At the HSE06-D3(BJ)//r²SCAN+rVV10 with a ωB97M-V cluster correction level, the reaction O-Ge(OMe)3* + Se(SiMe3)2 → O-Ge(OMe)2(Se(SiMe3))* + SiMe3(OMe) (ligand swap with a co-reactant; following O-H* + Ge(OMe)4 → O-Ge(OMe)3* + MeOH; the grafted Ge is bonded to one O of the surface) on α-cristobalite SiO2(101) at a hydroxyl coverage of 4.9 nm⁻² (one OH per silanol Si) (in-plane supercell area of 1.63 nm²) (remark: not checked against measurements) shows a barrier height ΔE‡ referenced to the adsorbed reactant state of 0.94 eV, a barrier height measured from the separated reactants of 0.20 eV, a reverse activation energy relative to the adsorbed products of 1.72 eV and an overall barrier for reaction and desorption, taken as the largest uphill energy difference from any earlier to any later state of 0.94 eV. At the RPBE//r²SCAN+rVV10 level, the etch step (*Ge)(*GeH)2Ge(OH) + HF(g) → (*GeH)2GeF(OH) + *GeH (HF breaking the Ge-Ge back bond) on (110) surface of germanium with every outermost atom terminated by a single hydrogen atom (simulation cell of 1.36 nm²) (remark: r2SCAN+rVV10 missed its lab check on barriers) shows a ΔE‡ relative to the adsorbed reactants of 1.78 eV, an energy of the transition state with respect to the infinitely separated reactants of 1.47 eV and a reverse activation energy of 1.35 eV. At the rev-vdW-DF2//r²SCAN+rVV10 level, the etch step (*N)2(*NH)SiF + HF(g) → (*N)2SiF2···*NH2 (HF adding across the Si-N back bond (to *NH); biaxially strained by -2%) on β-Si3N4(0001) with a mixed termination of 6.0 NH2 nm⁻² and 6.0 NH nm⁻² (simulation cell of 1.44 nm²) (remark: r2SCAN+rVV10 missed its lab check on barriers; a lower path may exist) shows a ΔE‡ relative to the adsorbed reactants of 1.47 eV.